First-principles data

GeW8Se7S8(0001) surface (No. 156)
functional: r²SCAN+D4
surface energy: 0.17 J/m²

HfTi2 (No. 191)
functional: r2SCAN
density: 7.94 g/cm³
cohesive energy: 5.28 eV/atom
states at Fermi level: 0.568 per eV per atom

CuMgBe2AlO5 (R3m)
functional: r2SCAN
calculated band gap: 2.67 eV

Ho5Pt4 (No. 62)
functional: r2SCAN
bulk modulus: 101 GPa

Ba3SrRu2O9 (No. 194)
functional: r2SCAN
largest atomic moment: 1.41 μB
magnetisation: 0.00 T
lead of parallel spins over the best other order: -52 meV per magnetic atom

CaAg2O4 (No. 88)
functional: HSE06
calculated band gap: 2.48 eV

BiMg2V3O12 (No. 15)
functional: r²SCAN+U
density: 4.33 g/cm³
energy above competing phases: 58 meV/atom

SrMgHf2O6 (No. 137)
functional: r2SCAN
magnetic moment: 0.00 μB per atom

GaSbTe2 (No. 62)
functional: r²SCAN+rVV10
volume: 34.1 Å³ per atom

La4AlN3 (I4mm)
functional: r2SCAN
shear modulus: 50 GPa
Young's modulus: 127 GPa

BaHfSb2 (No. 166)
functional: r²SCAN+rVV10
volume: 31.8 Å³ per atom

CsMgSb (No. 129)
functional: r²SCAN+rVV10
bulk modulus: 22 GPa

B2 ScPt (Pm-3m)
functional: PBEsol
mean surface energy of the equilibrium shape: 1.35 J/m²
flatness of the equilibrium shape: 1
elongation of the equilibrium shape: 1
sphericity of the equilibrium shape: 0.93
formation energy of a 5 nm particle: -1.018 eV per atom

Ho2ScHfRe6Ir2 (No. 156)
functional: r2SCAN
remark: 4f levels left out
calculated band gap: 0.00 eV

CaAg2SiSe4 (No. 23), point defect H(i)
functional: the study of a defect (r²SCAN+rVV10, against HSE06's band edges)
defect's formation energy in mid-gap, under the growth that favours it: 0.71 eV

RhAgHgSn (F-43m)
functional: r²SCAN+rVV10
volume: 17.9 Å³ per atom

K2BiNbO6 (Pmc21)
functional: r2SCAN
volume: 13.7 Å³ per atom

In4GaAs5 (Imm2)
functional: r²SCAN+rVV10
volume: 26.9 Å³ per atom

Ti8C3N4 (No. 139)
functional: r2SCAN
calculated band gap: 0.00 eV

Sr2CuO3(001) surface (No. 71)
functional: r²SCAN+U
ionization energy: 3.09 eV

Mg2ReB4F(0001) surface (No. 166)
functional: r2SCAN
remark: perhaps lowered by a distortion
surface energy: 0.48 J/m²

CaBr2(221) surface (No. 205)
functional: r²SCAN+rVV10
surface energy: 0.38 J/m²

CsAg2VSe4 (Ama2)
functional: r²SCAN+rVV10
formation energy: -0.72 eV per atom

Sn3Ta7O20 (No. 15)
functional: r2SCAN
volume: 13.1 Å³ per atom